Computed values

crystal  symmetry  theory  directional harmonic mean hole mass ⟨1/m_h*⟩⁻¹ [mₑ]
ScH2F  P4/mmm  r²SCAN  0.681